Computed values

r2SCAN+SOC run on Nb5Si3 [P63/mcm], Bi substituting for Si, 1 in 12 (remark: doubtful: it includes the strain energy of another functional's geometry) finished: substitution energy E_sub = 2.98 eV